First-principles data

According to DD-PBE0 on HSE06 geometries, a Co substitutional (Co_Si) in c-Si (charge -2, spin 3/2, about Td symmetry, nucleus: Co with 4 Si at 2.31 Å, part of the defect and with the most spin) (remark: sensitive to the k-mesh) has a net spin within the atom's Voronoi cell of 1.944 electrons.
According to ωB97M(2)//PBE0-D3(BJ), gaseous WF3 has a BS-doublet energy relative to the quartet state of 17.0 kJ mol⁻¹.